1. initially bare Si(111), with adatoms and rest atoms (2×2), after adsorbing 3.9 F per nm², removal of one surface atom as SiF2(g), 1.53 nm² cell: HSE06//r2SCAN+rVV10 (remark: not checked against measurements; an upper bound) ΔE_removal at the most favorable site found, with any ligands drawn from the surface 3.43 eV
2. hydroxylated monoclinic ZrO2(001) with 7.5 μ-OH per nm², after adsorbing 3.7 HF/nm², removal of one surface atom as ZrF4(g), 1.07 nm^2 surface supercell: r2SCAN+rVV10 (remark: not checked against measurements; an upper bound) ΔE_removal at the most favorable site found, with any ligands drawn from the surface 5.93 eV
3. initially clean InP(110) after adsorption of 5.4 Br atoms per nm², removal of one surface atom as PBr3(g), 1.47 nm^2 surface supercell: HSE06//r2SCAN+rVV10 (remark: not checked against measurements; a rebuilt layer, which a real surface needn't reach; an upper bound) ΔE_removal at the most favorable site found, with any ligands drawn from the surface 3.73 eV
4. W(110), with half a layer of O in threefold hollows (2×1), after adsorbing 21.2 F per nm², removal of one surface atom as WOF4(g), 1.13 nm² cell: rev-vdW-DF2//r2SCAN+rVV10 (remark: not checked against measurements; a rebuilt layer, which a real surface needn't reach; an upper bound) ΔE_removal at the most favorable site found, with any ligands drawn from the surface 0.36 eV
5. (1-102)-oriented α-Al2O3 with 4.1 HF/nm² adsorbed on a previously adsorbate-free surface, removal of one surface atom as AlF3(g), 1.22 nm^2 surface supercell: r2SCAN+rVV10 (remark: not checked against measurements; an upper bound) ΔE_removal at the most favorable site found, with any ligands drawn from the surface 6.65 eV
6. Cl adsorbed on clean Rh(100), coverage 3.5 nm⁻², removal of one surface atom as RhCl3(g), 1.15 nm^2 surface supercell: r2SCAN+rVV10 (remark: not checked against measurements; an upper bound; its electronic state is in doubt) ΔE_removal at the most favorable site found, with any ligands drawn from the surface 8.54 eV
7. GaAs(110) (initially clean) + 2.2 HBr(ads) per nm², removal of one surface atom as AsBr3(g), 1.35 nm^2 surface supercell: rev-vdW-DF2//r2SCAN+rVV10 (remark: not checked against measurements; an upper bound) ΔE_removal at the most favorable site found, with any ligands drawn from the surface 4.95 eV
8. 0.9 O atoms nm⁻² on initially bare CoSi2(111) ending in a Si-Co-Si trilayer, removal of one surface atom as CoO(g), 1.10 nm^2 surface supercell: r2SCAN+rVV10 (remark: not checked against measurements; an upper bound) ΔE_removal at the most favorable site found, with any ligands drawn from the surface 7.12 eV
9. initially clean ZrN(100) with 9.5 nm⁻² of N replaced, each by 2 O, removal of one surface atom as NO(g), 0.84 nm^2 surface supercell: rev-vdW-DF2//r2SCAN+rVV10 (remark: not checked against measurements; a rebuilt layer, which a real surface needn't reach; an upper bound; the slab may be too thin) ΔE_removal at the most favorable site found, with any ligands drawn from the surface 11.28 eV
10. Ge(111), each top Ge atom capped by one H, after adsorption of 6.4 H nm⁻², removal of one surface atom as GeH2(g), 1.25 nm^2 surface supercell: r2SCAN+rVV10 (remark: not checked against measurements; a rebuilt layer, which a real surface needn't reach; an upper bound) ΔE_removal at the most favorable site found, with any ligands drawn from the surface 2.35 eV
11. initially pristine α-quartz SiO2(0001) siloxane surface in which 3.5 oxygen atoms per nm² have each been exchanged for 2 F, removal of one surface atom as SiF4(g), 1.44 nm^2 surface supercell: HSE06//r2SCAN+rVV10 (remark: not checked against measurements; a rebuilt layer, which a real surface needn't reach; an upper bound) ΔE_removal at the most favorable site found, with any ligands drawn from the surface 4.01 eV
12. initially bare In0.5Ga0.5As(110), after adsorbing 11.0 Cl per nm², removal of one surface atom as GaCl3(g), 1.46 nm² cell: rev-vdW-DF2//r2SCAN+rVV10 (remark: not checked against measurements; a rebuilt layer, which a real surface needn't reach; an upper bound; the alloy is an ordered stand-in) ΔE_removal at the most favorable site found, with any ligands drawn from the surface 1.19 eV